DFT results

PET-OMat-S (machine-learned potential) run on Ta2V3Cu (space group R-3m) finished: cell volume per atom = 15 Å³ per atom
LDA run on ordered PbSe0.5Te0.5 (space group Pmmn) finished: cell volume per atom = 31 Å³ per atom
r2SCAN run on TiV (space group P21/m) finished: cell volume per atom = 15 Å³ per atom
optB88-vdW run on TaV2Si6 (space group C222) finished: cell volume per atom = 14 Å³ per atom
PET-OMat-S (machine-learned potential) run on Ba2Sb3AsBi2 (space group P1) finished: cell volume per atom = 37 Å³ per atom
PBEsol run on MoW2N3 (space group R32) finished: cell volume per atom = 10 Å³ per atom
PET-OMat-S (machine-learned potential) run on W3Te4 (space group P63/m) finished: cell volume per atom = 25 Å³ per atom
HSE06 run on Pd2Ag2Al (space group Fmmm) finished: cell volume per atom = 16 Å³ per atom
EAM (force field) run on TaPt (space group Cmcm), biaxially strained by -1.5% in the (010) plane finished: cell volume per atom = 17 Å³ per atom
PBEsol run on Ca2Ni4B4ON (space group Cmmm) finished: cell volume per atom = 10 Å³ per atom
PET-OMat-S+D3(BJ) (machine-learned potential) run on hcp argon, at 4 gigapascals finished: cell volume per atom = 30 Å³ per atom
PET-MAD-S 1.6 (machine-learned potential) run on Al6P3AsSb2 (space group P3m1), uniaxial strain ∥ [0001]: +1% finished: cell volume per atom = 24 Å³ per atom